DFT results

r2SCAN gives tetragonal W3Si4 (I4/mmm, #139) (face: (0 0 1)) a (001) surface energy (lowest-energy termination) of 2.43 J/m² and a WF of the (001) termination with the lowest surface energy of 4.80 eV.